First-principles data

At the r2SCAN+U level, monoclinic CuMn2CrO6 (C2/m) (remark: the magnetic order is undecided) shows a highest magnetic moment on any atom of 2.77 μB, a volume magnetization μ0M of 0.85 T and a ferromagnetic stabilization energy relative to the lowest competing magnetic order of 1 meV per magnetic atom.
According to HSE06 hybrid DFT, hexagonal Ba2Ge5Si3O18 (P-6) has a calculated smallest direct gap of 5.48 eV and a bandgap calculated with spin–orbit coupling (SOC) of 5.28 eV.